- Al3GaP2Sb2 (space group Cm), +3% (001) biaxial strain: r²SCAN elastic strain energy 17.19 meV/atom, average in-plane normal stress (+ tensile, − compressive) 3.612 GPa
- Pt2Co3 (space group P-3m1), ε_biax = +1.5% in the (0001) plane, all other strains zero: GGA-PBEsol (remark: doubtful) magnetization M 1.10 μB/atom
- Mn2Ta5 (space group C2/m): r2SCAN+rVV10 atomic volume 15.7 Å³/atom
- TiSi2O6 (space group C2), under uniaxial strain of +1.2% in the [010] direction: GGA-PBEsol atomic volume 14.9 Å³/atom
- CuAg (space group P4/mmm): SevenNet-l3i5 (machine-learned potential) compression modulus 118 GPa
- Bi4Pt4Zr2Hf (space group Aem2): r²SCAN (remark: doubtful) direction-averaged hole mass m_h (harmonic mean) 0.373 m_0
- TaV7 (space group I4/mmm): HSE06 density of electronic states g(E) within roughly 0.2 eV on either side of the Fermi level 1.257 states/eV per atom
- InB2N3 (space group P63/m): r2SCAN+SOC (remark: doubtful: it includes the strain energy of another functional's geometry) formation energy per atom -0.63 eV per atom
- AgAcSO6 (space group P312): MACE-MPA-0 (machine-learned potential) C44 38.39 GPa, ν (Hill average) 0.378, longitudinal wave speed c_L in a polycrystal 4.674 km/s, speed of sound (shear waves, polycrystal) 2.068 km/s, Debye temperature (elastic) 290.9 K
- CoMnF6 (space group R-3): r2SCAN+rVV10 formation energy per atom -2.58 eV per atom
- CrB-type YGe (space group Cmcm): r²SCAN density of electronic states g(E) within roughly 0.2 eV on either side of the Fermi level 0.453 states/eV per atom, mean magnitude of the group velocity on the Fermi surface 5.128 10⁵ m/s
- InTlSe (space group C2/m): GGA-PBEsol formation energy per atom -0.30 eV per atom
- Ag4Pd3Mn (space group Immm), spin-restricted: LAK density of electronic states g(E) within roughly 0.4 eV on either side of the Fermi level 0.983 states/eV per atom
- AlBaGe (space group P-6m2): rev-vdW-DF2 density of electronic states g(E) within roughly 0.2 eV on either side of the Fermi level 0.544 states/eV per atom, mean magnitude of the group velocity on the Fermi surface 4.607 10⁵ m/s
- TaW2ZrC4 (space group C2/m): GGA-PBEsol atomic volume 10.9 Å³/atom
- Au3CuEu2Si4 (space group C222): GGA-PBEsol formation energy per atom -0.63 eV per atom